According to DFT-r2SCAN, molybdenum phosphide [P$\bar{6}$m2] has a Mo d-band centre (occupied states only) of -3.38 eV.